Computed values

[r²SCAN+U] Ba₃NpO₆ (C2/m, #12): avg. Bader vol. (Ba) = 24.8 Å³, avg. Bader vol. (Np) = 13.9 Å³, avg. Bader vol. (O) = 15.9 Å³